DFT results

Formula, Space group, System, Functional, Remark, CBM depth below vacuum [eV]
MgPSe3, "R-3, no. 148", "2D sheet, 2 layers", r2SCAN+rVV10, -, 3.76
WMoS3Se, -, "V_Se^× defect in a sheet, 36-atom cell", r2SCAN+SOC, doubtful, 4.78
MgZn4S4Se(100) surface, "Imm2, no. 44", 7.7 Å film, BEEF-vdW, -, 3.87
MgZn2O3(10-10) surface, "P-3m1, no. 164", 5.2 Å film, DFT-PBEsol, -, 4.73
Ga4AlAsSb4(010) surface, "Cm, no. 8", 8.5 Å film, DFT-r2SCAN, -, 3.92
InSiO3(11-20) surface, "P-31m, no. 162", 4.8 Å film, DFT-PBEsol, -, 4.81
KTaN2(110) surface, "I-42d, no. 122", 6.1 Å film, DFT-PBEsol, -, 2.71
HgS, P42/mnm, "(100) surface, 14.3 Å film", DFT-r2SCAN, -, 5.18
NaAg2AsO4(100) surface, "I-42m, no. 121", 9.9 Å film, DFT-HSE06, -, 4.50
BiSeBr, P3m1, "sheet, 4 layers", HLE17, doubtful, 5.52
SrCaMgP2(110) surface, "Cmc2_1, no. 36", 8.2 Å film, DFT-HSE06, -, 1.93
NaGeP(11-20) surface, "P6_3mc, no. 186", 5.4 Å film, DFT-HSE06, -, 2.74
Sc2GeTe4(100) surface, "I-4m2, no. 119", 8.7 Å film, DFT-PBEsol, -, 4.21
Fr2KYBr6(110) surface, "Fm-3m, no. 225", 12.4 Å film, DFT-PBEsol, -, 2.38
InSbSe3, -, sheet, HISS, doubtful, 4.56
AcHO2, P21/m, "(100) surface, 4.3 Å film", DFT-r2SCAN, -, 1.20
Y2S2Se, Immm, "(100) surface, 12.0 Å film", DFT-HSE06, -, 2.95
CsTeSe3(001) surface, "P2_1/c, no. 14", 19.6 Å film, DFT-r2SCAN, -, 3.11
InSb2Se(010) surface, "P-1, no. 2", 7.0 Å film, DFT-PBEsol, -, 3.88
W2MoS6, "Cm, no. 8", "2D sheet, 1 layer", HSE06@PBE, -, 3.75
InGa3PSb3(010) surface, "P1, no. 1", 8.5 Å film, DFT-HSE06, -, 3.71
Sr2SbBr(11-20) surface, "R-3m, no. 166", 9.5 Å film, HSE12, -, 2.51
RbBS3, P21/c, "(001) surface, 11.2 Å film", DFT-PBEsol, -, 2.73
NiO2, "P6_3mc, no. 186", "2D sheet, 1 layer", HSE06+D3, -, 6.71
InTaOBr4, "C2, no. 5", "2D sheet, 4 layers", rVV10, -, 5.24
Ba2Si3O8, P21/c, "(001) surface, 13.9 Å film", DFT-r2SCAN, -, 1.62
CdInPS, R3m, "(11-20) surface, 6.2 Å film", DFT-PBEsol, -, 4.21
Mg2AgInSe4(010) surface, "Cm, no. 8", 6.4 Å film, DFT-r2SCAN, -, 4.16
Sr2SnO4, Cmce, "(110) surface, 10.4 Å film", r2SCAN+D3(BJ), -, 2.57
Na3Sr2CaSb2Bi, Amm2, "(010) surface, 13.9 Å film", AM05, -, 1.39
CdHg2S3(010) surface, "Cc, no. 9", 6.2 Å film, PBEsol+D3(BJ), -, 4.51
GaAl4P4As(010) surface, "Cm, no. 8", 5.8 Å film, DFT-r2SCAN, -, 5.02